moissanite-6H (SiC), initial structure: P63mc, variant 2 by WC (remark: doubtful: it includes the strain energy of another functional's geometry) -> ΔE relative to P63mc (form 1) -0.28 meV per atom
4H-ZnS, initial structure: P63mc, variant 2 by PBE -> ΔE relative to P63mc (form 1) 0.14 meV per atom
ZrC [No. 160] by PBEsol -> ΔE relative to P63mc (form 1) 19.52 meV per atom
rock-salt HgS [No. 225] by WC (remark: doubtful: it includes the strain energy of another functional's geometry) -> ΔE relative to P63mc (form 1) 106.8 meV per atom